DFT results

PBEsol run on K4Na4O2ICl3 (space group Amm2) (remark: doubtful: it relaxed to a cell whose proportions differ from the given one's by over 8%) finished: formation energy from the elements = -1.46 eV per atom